Simulation summary

We ran r2SCAN on a neutral Si_{As} center in SrRh6SiAs3 (P-6m2) (33-atom supercell, referenced to the pure elements) and found that its energy of formation is -0.45 eV.

We ran HSE06+D3(BJ) on Te substituting for S in 2H-SnS2 (P-3m1) (1 in 18) (remark: doubtful: it includes the strain energy of another functional's geometry) and found that its energy of substitution is 1.02 eV.

We ran PBEsol on Hf7ZrC4S2O2 (Pm) and found that its enthalpy of formation is -1.61 eV per atom.

When the (0001) surface of trigonal Na3InCl6 (P-31c) (18.5 Å film) is calculated with mTASK, the ionization energy is 8.90 eV.

We ran PBEsol on Fe3Co2Ni3 (P4mm) and found that its density of states N(E) averaged over approximately EF ± 0.4 eV is 1.146 states/eV per atom, its spin polarisation in the vicinity of the Fermi level is -41.62 % and its highest spin moment of any atom is 2.535 μB.

We ran PBEsol on a Cl_{O} center (next to 1 V) in iron orthovanadate (Imma) (site fraction 1/16) (remark: doubtful) and found that its total magnetic moment per cell is 0.498 μB and its highest spin moment of any atom is 3.573 μB.

We ran HSE06 on SrNi2Si2 (I4/mmm) and found that its density of states N(E) averaged over approximately EF ± 0.4 eV is 0.445 states/eV per atom.

We ran r2SCAN on the (100) surface of Nb6NiCu (I4/mmm) (9.3 Å film) and found that its density of states N(E) averaged over approximately EF ± 0.2 eV is 0.979 states/eV per atom.